With DFT (LDA), we obtain for monoclinic CoPtPd2Si4 (No. 6) (+1% uniaxial strain along [010]) a density of electronic states g(E) within roughly 0.2 eV on either side of the Fermi level of 0.280 states/eV per atom.
Calculations on Al with DFT-PBE yield a density of electronic states g(E) within roughly 0.2 eV on either side of the Fermi level of 0.388 states/eV per atom, a ⟨vF⟩ of 14.99 10⁵ m/s, an arithmetic mean of the Voigt and Reuss shear moduli of 32.28 GPa, an aggregate Young's modulus Y (VRH) of 85.18 GPa, a single-crystal elastic constant C11 of 115.2 GPa and a single-crystal elastic constant C12 of 60.22 GPa. Experiment gives it a shear modulus of 26.2 GPa (fcc, 99.996 mass% purity), a Young's modulus of 70 GPa (fcc), a C11 of 108 GPa (fcc) and a C12 of 62 GPa (fcc).
With BLYP, we obtain for tetragonal HfTa3NbC5 (No. 107) (+0.75% biaxial strain in the (100) plane) a density of electronic states g(E) within roughly 0.2 eV on either side of the Fermi level of 0.315 states/eV per atom.
With DFT-PBE, we obtain for infinite-layer CaCuO2 a density of electronic states g(E) within roughly 0.2 eV on either side of the Fermi level of 0.181 states/eV per atom, a ⟨vF⟩ of 6.585 10⁵ m/s, a direction-averaged Drude plasma frequency of 4.227 eV, an unscreened plasma energy in the basal plane of 5.161 eV, an intraband plasma frequency ωp (E ∥ c) of 0.565 eV and a directionally averaged resistivity–mean free path product of 18.87 10⁻¹⁶ Ω m².
Calculations on hcp Zn (P63/mmc) (+2.25% biaxial strain in the (11-20) plane, other dimensions held) with vdW-DF yield a density of electronic states g(E) within roughly 0.2 eV on either side of the Fermi level of 0.231 states/eV per atom, a ⟨vF⟩ of 12.70 10⁵ m/s, an E(ε) − E(0) of 11.51 meV atom⁻¹ and an average in-plane stress (σxx + σyy)/2 (tensile > 0) of 3.875 GPa.
Calculations on HfTaSi2 (Pmmm) with DFT (LDA) yield a density of electronic states g(E) within roughly 0.2 eV on either side of the Fermi level of 0.520 states/eV per atom.
With PW91, we obtain for orthorhombic YRe2SiC (No. 63) (at 2 GPa) a density of electronic states g(E) within roughly 0.2 eV on either side of the Fermi level of 0.440 states/eV per atom.
With DFT-PBEsol, we obtain for monoclinic HfCoNi2Si4 (No. 6) (+2% uniaxial strain along [100], other dimensions held) a density of electronic states g(E) within roughly 0.2 eV on either side of the Fermi level of 0.434 states/eV per atom, an E(ε) − E(0) of 2.994 meV atom⁻¹ and a uniaxial stress σ (positive in tension) of 3.880 GPa.
Calculations on cubic Cs2InTiH6 (No. 225) with DFT-r2SCAN yield a density of electronic states g(E) within roughly 0.2 eV on either side of the Fermi level of 0.658 states/eV per atom, a spin polarization ratio near the Fermi energy of 100 % and a maximum spin magnetic moment on a single atom of 0.773 μB.
Calculations on TiN with WC yield a density of electronic states g(E) within roughly 0.2 eV on either side of the Fermi level of 0.406 states/eV per atom and a ⟨vF⟩ of 7.278 10⁵ m/s.
With MS2, we obtain for tetragonal Cu4BiAs (No. 99) a density of electronic states g(E) within roughly 0.2 eV on either side of the Fermi level of 0.322 states/eV per atom.
Calculations on cubic LiIn (No. 227) with DFT-r2SCAN (remark: doubtful) yield a density of electronic states g(E) within roughly 0.2 eV on either side of the Fermi level of 0.129 states/eV per atom.
With r²SCAN+SOC, we obtain for HfTiMo2C4 (C2/m) (-3% uniaxial strain along [010], other dimensions held) a density of electronic states g(E) within roughly 0.2 eV on either side of the Fermi level of 0.261 states/eV per atom.
Calculations on NbH5 (I4/m) with PBE+D3(BJ) yield a density of electronic states g(E) within roughly 0.2 eV on either side of the Fermi level of 0.300 states/eV per atom.
With revPBE, we obtain for tetragonal SiGe2C (No. 115) a density of electronic states g(E) within roughly 0.2 eV on either side of the Fermi level of 0.062 states/eV per atom.
With DFT-PBEsol, we obtain for trigonal Mn2NCl (No. 156) (no spin) a density of electronic states g(E) within roughly 0.2 eV on either side of the Fermi level of 0.962 states/eV per atom, a ⟨vF⟩ of 1.089 10⁵ m/s and an energy difference ΔE with respect to the ferromagnetically initialised state of 309.2 meV per Mn atom.
Calculations on hexagonal YSbTe4 (No. 187) (at 1.5 GPa) with rev-vdW-DF2 yield a density of electronic states g(E) within roughly 0.2 eV on either side of the Fermi level of 0.570 states/eV per atom.
With WC, we obtain for Ag2CuSn (P3m1) a density of electronic states g(E) within roughly 0.2 eV on either side of the Fermi level of 0.326 states/eV per atom.
Calculations on tetragonal SiIn (No. 119) (at 0.5 GPa) with DFT-PBEsol yield a density of electronic states g(E) within roughly 0.2 eV on either side of the Fermi level of 0.472 states/eV per atom and a ⟨vF⟩ of 10.44 10⁵ m/s.
With PW91, we obtain for tetragonal ordered Zr0.5Ti0.5N (No. 123) (-2.4% biaxial strain in the (001) plane) a density of electronic states g(E) within roughly 0.2 eV on either side of the Fermi level of 0.408 states/eV per atom and a ⟨vF⟩ of 7.219 10⁵ m/s.
With vdW-DF, we obtain for tetragonal ZnSiAs2 (No. 123) (remark: doubtful: it relaxed to a cell whose proportions differ from the given one's by over 8%) a density of electronic states g(E) within roughly 0.2 eV on either side of the Fermi level of 0.410 states/eV per atom and a ⟨vF⟩ of 9.337 10⁵ m/s.
Calculations on trigonal HfTe2 (No. 164) (+2.4% uniaxial strain along [0001]) with DFT-r2SCAN yield a density of electronic states g(E) within roughly 0.2 eV on either side of the Fermi level of 0.230 states/eV per atom and a ⟨vF⟩ of 4.838 10⁵ m/s.
Calculations on orthorhombic PdCuAuSn (No. 25) (-3.6% biaxial strain in the (100) plane, other dimensions held) with DFT-r2SCAN yield a density of electronic states g(E) within roughly 0.2 eV on either side of the Fermi level of 0.311 states/eV per atom, an E(ε) − E(0) of 44.35 meV atom⁻¹ and an average in-plane stress (σxx + σyy)/2 (tensile > 0) of -13.04 GPa.
With DFT-PBEsol, we obtain for rhombohedral AgPd3Zn4 (No. 166) (at 2 GPa) a density of electronic states g(E) within roughly 0.2 eV on either side of the Fermi level of 0.369 states/eV per atom.